Simulation summary

[LAK on r2SCAN geometries] amorphous indium zinc oxide with an atomic In:Zn ratio of 5:1, O atom (bonded to 3 In; 3.74 Å from the defect) at interstitial H (charge +1; as a hydroxyl; nearest metals In at 2.6 Å, In at 2.7 Å, In at 2.9 Å, In at 3.0 Å and In at 3.2 Å) (remark: such values missed their lab check; a learned potential made the glass): quadrupole coupling C_Q of ¹⁷O = 4.18 MHz
[DFT-HSE06] zincblende Ge0.5Si0.5, carbon interstitial defect (remark: a lower state may be missing; this method missed its lab check): highest stable charge = 1 e, lowest stable charge = -1 e